Calculated properties

Q: What does DFT-PBE give for a neutral manganese interstitial in Mn<sub>2</sub>Rb<sub>3</sub>Cl<sub>7</sub> (I4/mmm, #139) (periodic cell with 24 atoms)?
A: The largest shift of a host atom is 1.179 Å.

Q: What does DFT-PBEsol give for a neutral silicon vacancy (next to 2 C) in Si<sub>4</sub>CGe<sub>3</sub> (Amm2, #38) (periodic cell with 32 atoms)?
A: The largest shift of a host atom is 0.627 Å.

Q: What does DFT-PBEsol give for a neutral copper interstitial in PtZrSi (F-43m, #216) (periodic cell with 24 atoms)?
A: The largest shift of a host atom is 0.052 Å.

Q: What does DFT-r2SCAN give for a neutral fluorine interstitial in hexagonal tungsten silicide (P6<sub>2</sub>22, #180) (periodic cell with 27 atoms)?
A: The largest shift of a host atom is 0.490 Å.

Task: estimate the DFT-PBEsol result for a neutral oxygen interstitial in Zr<sub>2</sub>HfSiO<sub>8</sub> (I-4, #82) (periodic cell with 24 atoms).
Answer: largest shift of a host atom 0.432 Å

Q: What does DFT-r2SCAN give for a neutral S interstitial in RbLuS2 (R-3m) (28-atom cell)?
A: The largest shift of a host atom is 1.027 Å.

Q: What does DFT-PBEsol give for a neutral argon interstitial in iron diarsenide (Pnnm, #58) (periodic cell with 24 atoms)?
A: The largest shift of a host atom is 1.503 Å.

Q: What does DFT-PBEsol give for a neutral H interstitial in A15 Nb3Ge (Pm-3n) (32-atom cell)?
A: The largest shift of a host atom is 0.075 Å.